Calculated properties

formula & symmetry & method & ⟨q$_{Bader}$⟩(Na) [e] & ⟨q$_{Bader}$⟩(Sr) [e] & ⟨q$_{Bader}$⟩(Pa) [e] & ⟨q$_{Bader}$⟩(S) [e] \\
\hline
tetragonal Na$_{2}$SrPaS$_{4}$ & I-4m2, no. 119 & r2SCAN+rVV10 & 0.86 & 1.50 & 2.24 & -1.37 \\